Calculated properties

Compound; Symmetry; Theory; Remark; Excess enthalpy over a mechanical mixture of Pnma Ba2SiO4 and Pnma Ba2GeO4 [meV/atom]
Ba4SiGeO8; Pmn21, #31; r2SCAN meta-GGA; doubtful: the cell and its end members may not have kept one structure; 3.116